r2SCAN+D3(BJ) run on C7H10N2O2 in P-1, at 4 GPa finished: lattice constant a = 5.704 Å, lattice constant b = 5.802 Å, lattice constant c = 10.09 Å, density = 1.747 g/cm³, mean distance to the nearest neighbour = 1.119 Å, shortest distance from C to its first shell of neighbours = 1.077 Å
M06-HF run on Hg3Zn2Se5 in Cm, #8 finished: theoretical band gap = 5.50 eV
HISS run on C4H12I4N2 in P-1, #2 finished: theoretical band gap = 3.16 eV
rev-vdW-DF2 run on BiInOS2 in P4/nmm, #129 finished: hole mass (harmonic mean over directions) = 0.915 m_e
DFT-PBEsol run on Sr2RuS4 in I4/mmm, #139, P = 1 GPa finished: density of states within about 0.2 eV of the Fermi level = 0.658 states/eV per atom
PET-OMAD-S (machine-learned potential) run on Pd6TlSb in P4/mmm finished: elastic constant C44 = 62.25 GPa, Poisson's ratio (Hill average) = 0.351, longitudinal speed of sound in a polycrystal = 4.302 km/s, transverse speed of sound in a polycrystal = 2.059 km/s, elastic Debye temperature = 274.1 K
PET-OMat-S (machine-learned potential) run on RhCu2Al3 in P-3m1, #164 finished: bulk modulus = 141 GPa
DFT (r2SCAN) run on AlSc2CSn in P4/mmm, #123 finished: density of states within about 0.2 eV of the Fermi level = 0.467 states/eV per atom
DFT (r2SCAN) run on Zr2PdSi2 in C2/m, #12 finished: energy of formation = -0.99 eV per atom
PBEsol+DMFT run on Hf8Cr in I4/mmm, #139 finished: largest lasting moment of a d shell in the paramagnet = 0.815 μB, largest instantaneous moment of a d shell = 2.096 μB, mass enhancement of the quasiparticles = 1.157
DFT (r2SCAN) run on Cu4ZnPb in P-1, #2 finished: energy of formation = 0.13 eV per atom
DFT-PBEsol run on Ga5Sb3Se3 in Pmm2, #25 finished: volume = 27.7 Å³ per atom